Calculated properties

SnPd2Y (Pna21, orthorhombic)
functional: r2SCAN
ω_max(Γ) without LO-TO splitting: 231 cm^-1
frequency of the lowest-lying optical mode: 38 cm^-1
frequency ω for in-phase motion of yttrium and its periodic copies: 112.4 cm^-1